Crystal, Space group, System, Functional, Surface energy γ [J/m²]
Pr2BiO2, I4/mmm, "(101) surface, 3.8 Å film", MACE-MPA-0 (machine-learned potential), 0.72